Computed values

Compound	System	Method	Remark	Result
the reaction H2* → 2 H* on Ru(0001) precovered with 5.9 C2H5 per nm²	1.02 nm² cell	harmonic transition-state theory on r2SCAN+rVV10//rev-vdW-DF2	the same calculation in rev-vdW-DF2 missed its lab check on clean surfaces' barriers; a stray imaginary mode, so a lower structure may lie near; an adsorbed state may be short-lived; getting through the layer probably has a higher barrier; no saddle, as the path falls straight to the products	lg(k_fwd/s⁻¹) at 200 °C 13.0; lg(k_fwd/s⁻¹) at 300 °C 12.7; lg(k_fwd/s⁻¹) at 400 °C 12.4
the reaction CH2CHCH* → CHCHCH* + H* on Mo(110)	-	harmonic transition-state theory on optB88-vdW//rev-vdW-DF2	the same calculation in rev-vdW-DF2 missed its lab check on barriers	lg(k_fwd/s⁻¹) at 200 °C 10.0; lg(k_fwd/s⁻¹) at 300 °C 10.6; lg(k_fwd/s⁻¹) at 400 °C 11.0; log10(k_rev/s⁻¹) at 300 °C, per site at unit coverages 5.9